Calculated properties

r2SCAN meta-GGA predicts that AsCrFe (space group Pnma, No. 62) has a ρ$_{calc}$ of 6.93 g cm⁻³, an E$_{coh}$ per atom of 3.83 eV atom⁻¹ and a DOS(E$_{F}$) of 0.246 per eV per atom.
r2SCAN meta-GGA predicts that rhombohedral cesium lead fluoride has a ρ$_{calc}$ of 5.97 g cm⁻³, an energy above the convex hull of competing phases of -15 meV atom⁻¹ and an E$_{coh}$ per atom of 3.93 eV atom⁻¹. As measured, CsPbF3 (Pm-3m) has a density of 6 g/cm³.